Calculated properties

Q: What does r2SCAN+rVV10 give for BaLi2As [Pmmn]?
A: The volume is 24 Å³ per atom.